- PtPdFeMn (space group Pmm2): WC (remark: not the ground state) density of states within about 0.2 eV of the Fermi level 0.865 states/eV per atom, mean Fermi velocity 3.345 10⁵ m/s, spin polarisation near the Fermi level -39.91 %, largest spin moment on one atom 3.527 μB
- NiPdSi$_2$ (space group Pmn2$_1$), ε_[001] = +3%, uniaxial: DFT-PBEsol density of states within about 0.2 eV of the Fermi level 0.276 states/eV per atom
- NbTa$_3$C$_4$ (space group Pmmm): LAK (remark: doubtful: the k-mesh, or the interpolation on it, may be too coarse) density of states within about 0.2 eV of the Fermi level 0.294 states/eV per atom
- NiPdCoFe (space group Pmmm), ε_[100] = -3%, uniaxial: DFT-PBE density of states within about 0.2 eV of the Fermi level 0.642 states/eV per atom, spin polarisation near the Fermi level -55.39 %, largest spin moment on one atom 2.875 μB
- marcasite-type CoSb$_2$: DFT (LDA) density of states within about 0.2 eV of the Fermi level 0.344 states/eV per atom
- NbTiSi$_2$ (space group Cmmm), +1.2% (001) biaxial strain: DFT-PBEsol density of states within about 0.2 eV of the Fermi level 0.521 states/eV per atom, energy relative to the unstrained cell 2.281 meV/atom, mean in-plane stress, positive in tension 2.353 GPa
- FeNbAs2Cl2 (space group P-6m2), +2% biaxial strain in the (0001) plane: vdW-DF-cx density of states within about 0.2 eV of the Fermi level 0.577 states/eV per atom, spin polarisation near the Fermi level 24.32 %, largest spin moment on one atom 0.525 μB, mean in-plane stress, positive in tension 2.279 GPa
- MoVS2Se2 (space group P-6m2): DFT (LDA) density of states within about 0.2 eV of the Fermi level 0.428 states/eV per atom, spin polarisation near the Fermi level -6.15 %, largest spin moment on one atom 0.486 μB